DFT-LDA predicts that Cd substituting for In in In2GaAl4P7 (space group Imm2) (1 in 4) has a computed widest gap near the Fermi level of 1.012 eV and a computed gap between filled and empty levels of 0.000 eV.
v2-sregTM predicts that BeHgS2 (space group Pmn21) has a computed band gap of 1.3 eV.